formula & symmetry & case & method & result \\
\hline
Zr2TaS6 & C2/m & - & rVV10 & electronic DOS in a window of about ±0.2 eV centered on the Fermi energy 0.360 states/eV per atom; VRH shear modulus G 26.56 GPa; E_VRH 65.82 GPa; VRH Poisson's ratio 0.239 \\
(100) TiMo8 surface & C2/m & 18.0 Å film & HSE & WF 4.0 eV \\